Computed values

SiMe3(OEt) adsorbed on amorphous Al2O3 with 7.2 OH per nm², associative (non-dissociative) adsorption at 0.90 nm⁻²; r2SCAN+rVV10 (remark: one small patch, and a learned potential made the glass; the surface is metastable, as it has a lower form); deformation energy of the surface: 0.58 eV; deformation energy of the adsorbate: 0.29 eV; interaction energy of the deformed adsorbate and surface: -2.07 eV; nonlocal dispersion term of the adsorption energy: -0.51 eV
Si-F bond cleavage in Si(SiH₃)₃-F (cluster model of halogen-etched Si) by aqueous OH⁻, 4 additional explicit H₂O, etchant at 1 mol L⁻¹, associative reaction path; ωB97M-V/C-PCM//B3LYP-D4 (remark: this method missed its lab check; in ωB97M-V/SMD it lies below a neighboring minimum, so is no barrier from that side); Gibbs energy of the first transition state relative to the separated reactants (Si-O forms and H transfer, 25 °C): 14.2 kJ/mol
am-Ga₂O₃, Ga atom (bonded to 5 O; 2.53 Å from the defect) at an O vacancy holding one H (charge +1; as H on metal; the missing O was bonded to 3 Ga; nearest metals Ga at 1.7 Å, Ga at 2.5 Å, Ga at 2.6 Å, Ga at 3.6 Å and Ga at 3.6 Å); r2SCAN meta-GGA (remark: not checked against measurements; a learned potential made the glass; includes a lasting rearrangement of the glass; without the cell's charged background, about 0.2 eV higher per unit of positive charge; with the core hole its sign may differ); initial-state Ga 1s binding-energy shift (relative to its element's mean in the defect-free film): 0.26 eV; initial-state Ga 1s binding-energy shift (relative to the same atom without the defect): 0.06 eV
hydrogen-passivated Si(100)-2×1 surface with a single H on every dimer atom, C atom (in C3H8N; bonded to 3 H and N) of the adsorbed product of the step Si-H* + Hf(NEtMe)4 → Si-NEtMe* + HfH(NEtMe)3, adsorbate coverage of 0.85 per nm²; r2SCAN+rVV10 (remark: the product may have lower forms); shortest bond length C-H: 1.09 Å; longest bond length C-H: 1.10 Å; bond length C-N: 1.46 Å; height above the adsorbate-free surface's top heavy atom: 2.7 Å
low-density amorphous InGaZnO₄ (5.53 g/cm³), O atom (bonded to 1 In and 2 Ga; 3.62 Å from the defect) at an O vacancy holding one H (charge -1; as H on metal; the missing O was bonded to 2 In and 1 Zn; nearest metals In at 2.0 Å, In at 2.1 Å, Zn at 2.7 Å, Zn at 3.5 Å and In at 3.6 Å); r2SCAN meta-GGA (remark: not checked against measurements; a learned potential made the glass; it may ionize in a larger cell; metals trap two of the electrons, and in HSE06 such forms are almost never as stable as charge +1; without the cell's charged background, about 0.2 eV higher per unit of positive charge; with the core hole its sign may differ); initial-state O 1s binding-energy shift (relative to its element's mean in the defect-free film): 0.01 eV; initial-state O 1s binding-energy shift (relative to the same atom without the defect): 0.09 eV
quartz (silicon dioxide) (P3₂21), carbon substituting for silicon complexed with interstitial oxygen, charge +1, spin 1/2, about C1 symmetry, nucleus: Si with 4 O at 1.61 to 1.62 Å, 3.75 Å from the atom with the most spin; PBEsol on HSE06 geometries (remark: the isotropic part lacks core polarization); isotropic ²⁹Si hyperfine coupling a: -0.70 MHz; axial ²⁹Si hyperfine coupling b (A∥ = a + 2b): -0.29 MHz
adsorbed CHCHCHC on silicon-terminated MoSi₂(101̄1) (hexagonal polymorph); optB88-vdW//rev-vdW-DF2 (remark: the same calculation in rev-vdW-DF2 missed its lab check); formation energy (against CH4(g) and H2(g)): 4.36 eV
trigonal Ga₃Ni₂ (P3̄m1), DFT-r2SCAN optimised crystal structure; PBEsol + Boltzmann transport with a constant mean free path (remark: the same calculation in r2SCAN missed its lab check); apparent carrier density from the size of the mean Hall coefficient at 295 K: 3.16 ×10²² cm⁻³; Hall mobility at 295 K per nm of mean free path: 1.53 cm²/(V s)
(2×2)-O/Ru(0001) (0.25 ML, hcp hollow), N atom (bonded to 2 C and Zr; one of 2 alike) of intact adsorbed Zr(NMe2)4, adsorbate coverage of 0.99 per nm²; r2SCAN+rVV10; bond length N-C: 1.45 Å; bond length N-Zr: 2.06 Å; height above the adsorbate-free surface's top heavy atom: 3.2 Å
cubic Sc2O3 (Ia-3), Cl migration by the vacancy mechanism, path: the lowest for long-range travel, on O's site, paired with a vacancy of O, charge +3; HSE06 hybrid DFT (remark: not checked against measurements); migration barrier: 2.15 eV
ruthenium adatom on magnesium (0001); transition-state theory on RPBE with r2SCAN+rVV10's prefactor (remark: the same calculation in r2SCAN+rVV10 missed its lab check on barriers; the adatom is metastable, as it's lower once it enters or rearranges the surface; functionals disagree on its spin); rate per path of hopping in the easiest direction (25 °C): 1.4e+10 s⁻¹; rate per path of hopping in the easiest direction (100 °C): 4e+10 s⁻¹
SrPd4B (Pnma), r2SCAN structure, axes b < a < c; r2SCAN + SOC + Boltzmann transport with a constant mean free path (remark: not checked against measurements); transverse orbital magnetoresistance Δρ/ρ (averaged over three axes, with field times mean free path at 100 T nm): 5.2 %; transverse orbital magnetoresistance Δρ/ρ (averaged over three axes, with field times mean free path at 1000 T nm): 120 %; longitudinal orbital magnetoresistance Δρ/ρ (averaged over three axes, with field times mean free path at 100 T nm): 1.9 %; longitudinal orbital magnetoresistance Δρ/ρ (averaged over three axes, with field times mean free path at 1000 T nm): 27 %
adsorbate-free Mo(110) surface, ordered monolayer of the amine C8H19N (R-NH2 → RNH2*, R = octyl), areal density 3.58 nm⁻², 1-molecule supercell; rev-vdW-DF2 (remark: this kind of calculation missed its lab check; such tilts were far too large); tilt of the tails from the surface normal: 54 degrees
O-deficient, Sr-doped monoclinic ZrO₂ (P21/c), 6.25% of cation sites holding Sr and 3.12% of O sites empty for charge neutrality, lattice-matched to the polar phase's (111) plane under +2% biaxial strain, own minimum-energy orientation, cation disorder from a single Zr₃₀Sr₂O₆₂ SQS; HSE06 on r2SCAN+rVV10 geometries (remark: not checked against measurements); calculated band gap (counting any defect levels): 4.88 eV
fcc Ir Σ11 (113)[11̄0] symmetric tilt GB with B at the boundary, 1.17 at/nm² of solute; GGA-PBEsol (remark: the same calculation in r2SCAN missed its lab check); segregation energy from its most stable site in bulk Ir (negative if bound) (most stable site): -1.25 eV
reaction Ti(N(CH3)2)3(Cp)* + H* → Ti(N(CH3)2)2(Cp)* + HN(CH3)2* on Si-terminated C54-TiSi2(111); r2SCAN+rVV10//rev-vdW-DF2 (remark: this method puts whole depositions too far uphill); reaction energy (each species adsorbed separately): -0.76 eV